Calculated properties

the (001) rock-salt silver(I) chloride surface (#225) (13.6-Å-thick slab) was studied in HSE03, where its ionisation energy equals 6.12 eV. Measurements on AgCl (Fm-3m) find an ionisation energy of 6 eV (photoemission threshold).
An atomically thin sheet of ScSbSe2Te (#160) (2 monolayers) was studied in r2SCAN (remark: doubtful), where its ionisation energy equals 5.89 eV.
the (010) BaSeS surface (#9) (4.8-Å-thick slab) was studied in PBE+D3(BJ), where its ionisation energy equals 5.41 eV.
Within r2SCAN, the (110) surface of zinc-blende AlP (F-43m) (9.7 Å film) is found to have an ionisation energy of 5.97 eV.